Calculated properties

Crystal, Case, Theory, Remark, Result
silicon (Si), "substitutional Co atom (Co_Si), charge -1, spin 1, about Cs symmetry, nucleus: Co with 4 Si at 2.31 to 2.33 Å, part of the defect and with the most spin", DD-PBE0 on HSE06 geometries, -, net spin on the atom (in its Voronoi cell) 1.496 electrons
a-InGaZnO4 at a low density of 5.53 g/cm³, "Ga atom (bonded to 4 O; 2.70 Å from the defect) at interstitial H (charge -1; as a hydroxyl; nearest metals Zn at 2.5 Å, Zn at 2.5 Å, In at 2.6 Å, Ga at 2.7 Å and Ga at 2.9 Å)", LAK on r2SCAN geometries, "such values missed their lab check; a learned potential made the glass; metals trap two of the electrons, and in HSE06 such forms are almost never as stable as charge +1", quadrupole coupling C_Q of ⁷¹Ga -9.9 MHz
gas-phase ion-pair formation e⁻ + AlBr3(OMe2) → AlBr3⁻ + Me2O⁺ + e⁻, -, CCSD(T)//ωB97X-D3(BJ), not checked against measurements, thermochemical threshold energy at 0 K 9.78 eV
clean TiN(100), "reaction [C4H10O3P]* + Mo(cht)(CO)3 → [C4H10O3P]Mo(cht)(CO)2* + CO (Mo(cht)(CO)3 = tricarbonyl(cycloheptatriene)molybdenum) at a full inhibitor layer of butylphosphonic acid (bound by BuPO3H2 → PC4H10O3* + ½ H2; 5.6 per nm²), less one molecule per cell,, 1.78 nm² cell", r2SCAN+rVV10, not checked against measurements; a higher saddle may lie on the way; a spectator ligand has slipped on or left its metal, transition-state energy (relative to the separated reactants) 2.84 eV
gas-phase dissociative electron attachment e⁻ + SnF4(NHMe2) → SnF3(NHMe2)⁻ (as loosely held pieces) + F, -, r2SCAN-D4//ωB97X-D3(BJ), not checked against measurements, thermochemical threshold energy at 0 K 1.55 eV
CCC adsorbate on the silicon-terminated (111) face of TiSi2 in the C54 structure, -, optB88-vdW//rev-vdW-DF2, the same calculation in rev-vdW-DF2 missed its lab check; the surface itself rearranges, formation energy (against CH4(g) and H2(g)) 4.92 eV
tetragonal (P42/nmc) ZrO2 with Ce on 6.25% of the cation sites, "clamped to the polar phase's (111) plane at -1% biaxial strain, in its own lowest orientation, one quasi-random Zr30Ce2O64 cell", r2SCAN+rVV10, -, volume per cation site 33.83 Å³; mean in-plane stress (positive if tensile) -1.6 GPa
step in which adsorbed MoBr4 and adsorbed Al react to give adsorbed MoBr3 and adsorbed AlBr on Mo(110), -, optB88-vdW//rev-vdW-DF2, "the same calculation in rev-vdW-DF2 missed its lab check; close to its periodic image, so may depend on the cell's size; a reactant or product has no intact minimum; further bonds break past the saddle", activation barrier from the separately adsorbed reactants 0.41 eV
dissociative attachment of a free electron to an isolated InBr molecule to form In⁻ and Br, -, PBE0-D3(BJ)//ωB97X-D3(BJ), not checked against measurements; an atom's spin-orbit lowering may be too small, thermochemical threshold energy at 0 K 3.49 eV
reaction TiF2Cl2(g) + e⁻ → TiF2Cl⁻(g) + Cl(g), -, PBE0-D3(BJ)//ωB97X-D3(BJ), not checked against measurements; a ground state's spin is unsure, thermochemical threshold energy at 0 K 2.50 eV
the aqueous equilibrium [GeF(OH)4]⁻ + H2O ⇌ [GeF(OH)5]²⁻ + H⁺, -, ωB97M-V/SMD//B3LYP-D4 with 12 explicit outer waters plus a DLPNO-CCSD(T) correction found without them, the same calculation in ωB97M-V/SMD missed its lab check; the method's mean absolute error on like measurements is 1.9 log units, pKa at 25 °C 14.4
isolated neutral Ga–Bi atom pair, "lowest electronic state found, relative to the separate atoms", scalar-relativistic CCSD(T), not checked against measurements, interaction energy (0.8 Å apart) 571.9 eV; interaction energy (0.9 Å apart) 350.2 eV; interaction energy (1 Å apart) 215.7 eV
anatase TiO2 with 3 Ce for Ti in 8 formula units, "one quasi-random cell, stress-free, space group P1, the ideal anatase cell's axes a ≤ b", GGA-PBEsol, the same calculation in PBEsol on the r2SCAN+rVV10 structure missed its lab check; the anatase cell is probably only metastable; the anatase cell is partly reconstructed; functionals give different forms of the anatase cell, optical permittivity along a 6.14; optical permittivity along b 6.13; optical permittivity along c 5.93
[Au(C2H3N3)(H2O)]⁺(aq), "linear, singlet, ligand bound by 1 ring N, protonated at ring N; ligand, in any protonation state: 1,2,4-triazole", ωB97M-V/SMD//B3LYP-D4 with 12 explicit outer waters, -, total intrinsic atomic orbital charge on the outer waters 0.24 e
amorphous In-Ga-Zn oxide (In:Ga:Zn = 1:1:4), "In atom (neighbours O at 2.01, 2.08, 2.10 and 2.24 Å; nearest metal Zn at 3.12 Å; 2.66 Å from the defect) at an O vacancy (charge +2; the missing O was bonded to 1 In, 1 Ga and 2 Zn; nearest metals Ga at 2.0 Å, Zn at 2.1 Å, Zn at 2.6 Å, In at 2.7 Å and Zn at 3.2 Å)", r²SCAN, "not checked against measurements; a learned potential made the glass; includes a lasting rearrangement of the glass; without the cell's charged background, about 0.2 eV higher per unit of positive charge; with the core hole its sign may differ", initial-state In 1s binding-energy shift (relative to its element's mean in the defect-free film) 0.45 eV; initial-state In 1s binding-energy shift (relative to the same atom without the defect) 0.69 eV
"dried a-SiO2 with strained, exposed Si and 1.4 × 10¹⁴ free OH groups per cm²", "band of the O-H stretch of OH bonded to Si (2 modes per cell), 1.5 nm² cell", rev-vdW-DF2, "such values missed their lab check in r2SCAN+rVV10; one small patch, and a learned potential made the glass", harmonic wavenumber (intensity-weighted mean) 3716 cm-1
gaseous AsH, name: arsenic monohydride, ωB97M-V without VV10//ωB97X-D3(BJ), not checked against measurements, mean static electronic polarizability 5.01 Å³
gaseous Ta(NtBu)(NMe2)2, name: (tert-butylimido)bis(dimethylamido)tantalum, ωB97X-D3(BJ), -, zero-point energy 7.922 eV
amorphous In-Ga-Zn oxide (In:Ga:Zn = 1:3:6), "O atom (bonded to 1 Ga and 3 Zn at 1.82 to 2.25 Å), defect-free, quenched sample 2", r2SCAN with semicore states, such values missed their lab check; a learned potential made the glass, quadrupole coupling C_Q of ¹⁷O 3.78 MHz
"single Ir adatom at a B-type step on Ir(111) with 50% In in the edge row, at every other site", -, transition-state theory on r2SCAN+rVV10, "this method missed its lab check on barriers; the adatom is metastable, as it's lower once it enters or rearranges the surface; the added element's arrangement is assumed", rate per path of descending the step by a hop (25 °C) 3.8e-05 s⁻¹; rate per path of descending the step by a hop (100 °C) 0.085 s⁻¹; rate per path of descending the step by a hop (250 °C) 560 s⁻¹; rate per path of descending the step by a hop (400 °C) 73000 s⁻¹
gaseous AlCl2(OMe), name: dichloro(methoxo)aluminium, ωB97X-D3(BJ), -, Hirshfeld charge on the Al atom 0.61 e; least positive Hirshfeld charge on one Cl atom -0.20 e; most positive Hirshfeld charge on one Cl atom -0.19 e; Hirshfeld charge on the methoxo ligand -0.23 e
amorphous 10:1:1 indium-gallium-zinc oxide, "O atom (bonded to 3 In; 3.34 Å from the defect) at an O vacancy holding one H (charge +1; as H on metal; the missing O was bonded to 4 In; nearest metals In at 2.0 Å, In at 2.3 Å, In at 2.6 Å, In at 2.7 Å and Ga at 3.4 Å)", LAK on r2SCAN geometries, such values missed their lab check; a learned potential made the glass, quadrupole coupling C_Q of ¹⁷O 4.47 MHz
interstitial Na in organosilicate glass (SiCOH) with CH2 making up a quarter of the inter-silicon bridges, "charge +1, mean over cells' lowest sites", r²SCAN, this method missed its lab check; the glass is a bond-switching model, distance from Na to its nearest atom 2.41 Å
"Nb-doped SnO2 (P42/mnm, 4.17% of Sn sites substituted, 1.1×10²¹ cm⁻³)", "periodic array of neutral dopants, at the undoped r2SCAN lattice, no spin-orbit coupling", r²SCAN, "not checked against measurements; dopant states pin the Fermi level, so the carrier count is an estimate", "band velocity relative to the undoped band's (corrected for the array's band folding, conduction band, at the level that 0.5 electrons per dopant would reach) 0.96; spectral weight kept by the unfolded band (conduction band, at the level that 0.5 electrons per dopant would reach) 95 %; share of the band on Nb (conduction band, at the level that 0.5 electrons per dopant would reach) 0.6 %; share of the band on the replaced atom before doping (conduction band, at the level that 0.5 electrons per dopant would reach) 2.3 %"